DFT results

We ran transition-state theory on rev-vdW-DF2//r2SCAN+rVV10 on MoO2Cl2 adsorbed on a full inhibitor layer of aniline (bound by aniline → C6H6N* + H*; 1.7 per nm²), less one molecule per cell, on bare amorphous HfO2 (1.19 nm² cell) (remark: not checked against measurements; one patch of a glass that a learned potential made; the reference layer relaxed to a lower form; with estimated vibrations) and found that its E_a(molecular desorption, 400 °C) in the Arrhenius rate law is 1.56 eV, its common logarithm of k_des in s⁻¹ for the molecularly adsorbed species leaving intact at 250 °C is 1.9, its common logarithm of k_des in s⁻¹ for the molecularly adsorbed species leaving intact at 400 °C is 5.3 and its common logarithm of k_des in s⁻¹ for the molecularly adsorbed species leaving intact at 550 °C is 7.4.

When Si2Cl6 adsorbed on a full inhibitor layer of aniline (bound by aniline → C6H6N* + ½ H2; 2.7 per nm²), less one molecule per cell, on clean W(110) (1.48 nm² of surface per supercell) is calculated with transition-state theory on rev-vdW-DF2//r2SCAN+rVV10 (remark: not checked against measurements; with estimated vibrations), the E_a(molecular desorption, 400 °C) in the Arrhenius rate law is 0.55 eV, the common logarithm of k_des in s⁻¹ for the molecularly adsorbed species leaving intact at 250 °C is 11.5 and the common logarithm of k_des in s⁻¹ for the molecularly adsorbed species leaving intact at 400 °C is 12.8.

We ran transition-state theory on HSE06-D3(BJ)//r2SCAN+rVV10 on (cyclopentadienyl)tris(dimethylamido)hafnium adsorbed on a full inhibitor layer of octylphosphonic acid (bound by OctPO3H2 + OH* → PC8H18O3* + H2O; 4.1 per nm²), less one molecule per cell, on amorphous SiO2 with 4.1 OH per nm² (1.45 nm² cell) (remark: not checked against measurements; one patch of a glass that a learned potential made; the reference layer relaxed to a lower form; the slab has a lower form; with estimated vibrations) and found that its E_a(molecular desorption, 250 °C) in the Arrhenius rate law is 0.69 eV, its common logarithm of k_des in s⁻¹ for the molecularly adsorbed species leaving intact at 150 °C is 10.9 and its common logarithm of k_des in s⁻¹ for the molecularly adsorbed species leaving intact at 250 °C is 12.5.

When MoCl5 adsorbed on a full inhibitor layer of trimethoxy(propyl)silane (bound by Si(nPr)(OMe)3 → SiC6H15O3* + ½ H2; 1.4 per nm²), less one molecule per cell, on clean Co(0001) (1.47 nm² of surface per supercell) is calculated with transition-state theory on optB88-vdW//r2SCAN+rVV10 (remark: not checked against measurements; its electronic state is in doubt; with estimated vibrations), the E_a(molecular desorption, 400 °C) in the Arrhenius rate law is 4.14 eV, the common logarithm of k_des in s⁻¹ for the molecularly adsorbed species leaving intact at 250 °C is -22.0, the common logarithm of k_des in s⁻¹ for the molecularly adsorbed species leaving intact at 400 °C is -13.0 and the common logarithm of k_des in s⁻¹ for the molecularly adsorbed species leaving intact at 550 °C is -7.4.

When dicarbonyl(cyclopentadienyl)(ethyl)ruthenium adsorbed on a full inhibitor layer of acetic acid (bound by AcOH → C2H3O2* + ½ H2; 5.6 per nm²), less one molecule per cell, on clean (100)-oriented TiN surface (1.78 nm² of surface per supercell) is calculated with transition-state theory on rev-vdW-DF2//r2SCAN+rVV10 (remark: not checked against measurements; with estimated vibrations), the E_a(molecular desorption, 250 °C) in the Arrhenius rate law is 0.92 eV, the common logarithm of k_des in s⁻¹ for the molecularly adsorbed species leaving intact at 150 °C is 6.9, the common logarithm of k_des in s⁻¹ for the molecularly adsorbed species leaving intact at 250 °C is 9.1 and the common logarithm of k_des in s⁻¹ for the molecularly adsorbed species leaving intact at 350 °C is 10.5.

We ran transition-state theory on optB88-vdW//r2SCAN+rVV10 on bis(cyclopentadienyl)dimethylhafnium adsorbed on a full inhibitor layer of aniline (bound by aniline → C6H6N* + ½ H2; 1.9 per nm²), less one molecule per cell, on bare Ru(0001) (1.57 nm² cell) (remark: not checked against measurements; with estimated vibrations) and found that its E_a(molecular desorption, 250 °C) in the Arrhenius rate law is 1.45 eV, its common logarithm of k_des in s⁻¹ for the molecularly adsorbed species leaving intact at 150 °C is 3.0, its common logarithm of k_des in s⁻¹ for the molecularly adsorbed species leaving intact at 250 °C is 6.3 and its common logarithm of k_des in s⁻¹ for the molecularly adsorbed species leaving intact at 350 °C is 8.6.

We ran transition-state theory on r2SCAN+rVV10 on pentakis(dimethylamido)tantalum adsorbed on a full inhibitor layer of aniline (bound by aniline → C6H6N* + ½ H2; 3.9 per nm²), less one molecule per cell, on distorted bare cubic TaN(100) surface (1.54 nm² of surface per supercell) (remark: not checked against measurements; its electronic state is in doubt; the ideal slab's distortion is peculiar to this cell; with estimated vibrations) and found that its E_a(molecular desorption, 250 °C) in the Arrhenius rate law is 0.99 eV, its log10 of the prefactor of molecular desorption in s⁻¹ at 250 °C is 19.6, its common logarithm of k_des in s⁻¹ for the molecularly adsorbed species leaving intact at 150 °C is 7.9, its common logarithm of k_des in s⁻¹ for the molecularly adsorbed species leaving intact at 250 °C is 10.1 and its common logarithm of k_des in s⁻¹ for the molecularly adsorbed species leaving intact at 350 °C is 11.6.

We ran transition-state theory on rev-vdW-DF2//r2SCAN+rVV10 on TiCl4 adsorbed on a full inhibitor layer of acetylacetone (enol) (bound by Hacac + OH* → C5H7O2* + H2O; 2.0 per nm²), less one molecule per cell, on amorphous TiO₂ surface with an OH density of 4.1 nm⁻² (1.46 nm² of surface per supercell) (remark: not checked against measurements; a better pose may have been missed; one patch of a glass that a learned potential made; with estimated vibrations) and found that its E_a(molecular desorption, 250 °C) in the Arrhenius rate law is 0.68 eV, its common logarithm of k_des in s⁻¹ for the molecularly adsorbed species leaving intact at 150 °C is 9.2, its common logarithm of k_des in s⁻¹ for the molecularly adsorbed species leaving intact at 250 °C is 10.8 and its common logarithm of k_des in s⁻¹ for the molecularly adsorbed species leaving intact at 350 °C is 11.8.